compound	case	theory	remark	closest Cl···Mo contact, Cl of the molecule to Mo of the surface [Å]	vertical position of the precursor's Mo atom relative to the topmost non-hydrogen atom of the unperturbed layer, positive above [Å]	sum of the Bader net atomic charges over the adsorbed molecule [e]
bare Mo(110)	MoCl5 adsorbed on a full inhibitor layer of CF3COOH (bound by CF3COOH → C2OF3* + O* + ½ H2; 3.9 per nm²), less one molecule per cell,, 1.54 nm² cell	r2SCAN+rVV10	the inhibitors move aside, over an unknown barrier	2.46	-1.2	-1.06